DFT results

DFT-HSE06 predicts that a Ta substitutional on Mo (Ta_Mo) in intermetallic W6Mo in #69 (Ta doping level: 25%) has a DOS within ~0.4 eV of EF of 0.335 states/eV per atom.
DFT-HSE06 gives a Sn substitutional on Al (Sn_Al) in silver cadmium aluminum telluride (AgCdAlTe3) in #8 (substituted fraction x = 1/6) a calculated largest spacing between adjacent energy levels near the Fermi level of 0.571 eV.
DFT-HSE06 predicts that a (010) slab of CsAsH2 in #8 (14.8-Å-thick slab) has a VBM depth below vacuum of 3.86 eV.
DFT-PBEsol predicts that a neutral O interstitial (O_i) in intermetallic Ag12CuIn3 in #123 (periodic cell with 32 atoms) has a DOS within ~0.4 eV of EF of 0.293 states/eV per atom.
DFT-PBEsol gives Sr3NiAu in C2/m an enthalpy of formation of -0.28 eV per atom.
DFT-PBEsol predicts that Cs2La2SSe3 in P3m1 has an enthalpy of formation of -1.82 eV per atom.
vdW-DF-cx gives intermetallic MgCu4Zn3 in #123 a DOS within ~0.4 eV of EF of 0.251 states/eV per atom.
optB88-vdW gives a (0001) slab of intermetallic Ta4Mo3 in #166 (13.1-Å-thick slab) a work function Φ of 3.99 eV.
r2SCAN+SOC predicts that a neutral Ag monovacancy (V_Ag) in intermetallic LaPd4Ag2 in #139 (relative to the pure elements, supercell of 28 atoms) (remark: doubtful: it includes the strain energy of another functional's geometry) has a defect formation enthalpy ΔHf of 1.50 eV.
DFT-HSE06 gives a Pt substitutional on Ni (Pt_Ni) in trinickel silicide (Ni3Si) in #194 (substituted fraction x = 1/18) a ΔE_sub of -0.12 eV.
PET-OMat-S (machine-learned potential) gives KBiTe2 in R-3m an enthalpy of formation of -0.62 eV per atom.
DFT (LDA) predicts that a P substitutional on N (P_N) in scandium tin nitride (Sc3SnN2) in #194 (substituted fraction x = 1/12) has a DOS within ~0.4 eV of EF of 0.262 states/eV per atom.